Calculated properties

When Hf2In2N (R-3m) is calculated with HSE06 hybrid DFT, the volume is 18.7 Å³ per atom.
When monoclinic Ag2P2O7 (C2/m, monoclinic) is calculated with MACE-MPA-0 (machine-learned potential), the volume is 13.8 Å³ per atom.
We ran DFT-LDA on trigonal AgInRuH6 (P312, trigonal) and found that its volume is 9.5 Å³ per atom.
We ran r2SCAN meta-GGA on cubic CuInC4N4 (P-43m, cubic) and found that its volume is 22.1 Å³ per atom.
When β-Al2TiO5 (Cmcm) is calculated with r2SCAN+rVV10, the volume is 10.1 Å³ per atom.
When cubic PdMn7 (Fm-3m, cubic) is calculated with DFT-LDA (remark: doubtful), the volume is 10.6 Å³ per atom.
We ran DFT-LDA on SiTe2 (Ibam) and found that its volume is 30.9 Å³ per atom.
We ran r2SCAN+D3(BJ) on LuYO3 (P21/m) and found that its volume is 15.9 Å³ per atom.
We ran PET-OMat-S (machine-learned potential) on trigonal W3RuN4 (P3m1, trigonal) and found that its volume is 11.8 Å³ per atom.
When 3R-YCuO2 is calculated with GGA-PBEsol, the volume is 15.1 Å³ per atom.
We ran GGA-PBEsol on CrMn2Ni (P4/mmm) (remark: doubtful) and found that its volume is 11.3 Å³ per atom.
We ran BEEF-vdW on hexagonal MgPdGa (P-6m2, hexagonal) and found that its volume is 17.2 Å³ per atom.
When monoclinic Be3Zn3S2Se4 (Cm, monoclinic) is calculated with SevenNet-l3i5 (machine-learned potential), the volume is 19.4 Å³ per atom.
We ran r2SCAN meta-GGA on hexagonal InCu (P6_3/mmc, hexagonal) and found that its volume is 18.6 Å³ per atom.
We ran HSE06 hybrid DFT on tetragonal SnAuAgIn (P4_2/mmc, tetragonal) and found that its volume is 21.2 Å³ per atom.
When trigonal Mn2AlSi2 (P-3m1, trigonal) is calculated with rMS-RPBEl (remark: not the ground state), the volume is 13.7 Å³ per atom.